crystal, symmetry, functional, max. polar LO freq. [cm^-1]
PdYF5, P-1, r2SCAN, 613
Mg2Ba2Sb2O, P63/mmc, r2SCAN and r2SCAN+rVV10, 638
Y-211 (Y211), -, r2SCAN and HSE06, 614
Ga2Te2Se, Cc, r2SCAN and r2SCAN+rVV10, 280
CuRbO, I4/mmm, r2SCAN, 635
Li2SO4·H2O, P21, r2SCAN, 3662
potassium octafluororhenate(VI), Pnma, r2SCAN and HSE06, 649
V2ZrSe4, Cm, r2SCAN and PBEsol+U, 283
Lu3CuO6, P-1, r2SCAN, 663
CoCaF5, C2/c, r2SCAN+U and HSE06, 700
Nb2AgLaO7, I-4m2, r2SCAN, 889
spinel cobalt chromite, Fd-3m, PBEsol+U, 672